Mg diffusion along the coincidence interface of Cu(111) with β-Si3N4(0001), matched at 9:1 surface cells, rotated by 0°, Si3N4 strained by -0.3% and -0.3%
functional: PBEsol
remark: the same calculation in r2SCAN missed its lab check; an idealized interface; may depend on the cell's width
E(Mg interstitial or interstitialcy) − E(most stable Mg state there): 0.33 eV